Computed values

Compound	Space group	Case	Functional	Remark	Result
zircon (ZrSiO4)	-	N–La defect pair (N_O–La_Zr), charge-state-specific ground-state geometry	hybrid DFT (HSE06)	the spin is unsure; the supercell may bias an open shell's anisotropy; not checked against measurements	strain derivative of the formation energy in charge state 0 under tensile biaxial strain in the (001) plane -378 meV/%; strain sensitivity of the defect formation energy under [100] uniaxial tensile stress, signed minimum over orientations (q = 0) -211 meV/%; strain derivative of the defect formation energy for uniaxial stress along [100] (tensile strain positive), charge state 0, maximum over defect orientations -150 meV/%
cubic Ta	Im-3m	vacancy–O defect pair (V_Ta–O_i)	r2SCAN + defect scattering theory	-	Δρ0/c in the dilute limit 8.11 μΩ cm per at.%
free-standing Hf0.5Zr0.5O2 slab (parent phase: monoclinic P21/c, orientation: (001), cation layers: 6)	-	Hf/Zr alternating planes, 2×1 cell, bare surfaces, 2 Nd_Hf and 1 V_O per 53 Å² cell, dopants in the surface cation layer of the face whose vacuum level was lower before doping	r2SCAN on r2SCAN+rVV10 geometries	the same calculation in r2SCAN+rVV10 missed its lab check; includes a lasting rearrangement of the host	energy of segregation from the centre of the film (negative if favourable) -0.904 eV per Nd
five-coordinate site of ScF3(100)	-	ligand transfer F* + SiHCl(CH3)2 → Cl* + SiHF(CH3)2, which hands Cl to a top Sc atom (originally bonded to 5 F), 1.62 nm² surface cell	r2SCAN+rVV10	this method missed its lab check on barriers; a lower path may exist	intrinsic barrier from the adsorbed state 0.65 eV; ETS − E_separated reactants -0.38 eV; reverse reaction barrier with the products still adsorbed 0.70 eV